Formula  Symmetry  System  Theory  Remark  Isotropic ⁴⁷Ti hyperfine coupling a [MHz]  Axial ⁴⁷Ti hyperfine coupling b (A∥ = a + 2b) [MHz]
anatase TiO2  No. 141  copper on the titanium site (CuTi), charge +2, spin 5/2, about Cs symmetry, nucleus: Ti with 6 O at 1.83 to 2.32 Å, 3.33 Å from the atom with the most spin  HSE  hardly checked against measurements for such a metal; a lower, rearranged state exists  1.34  0.06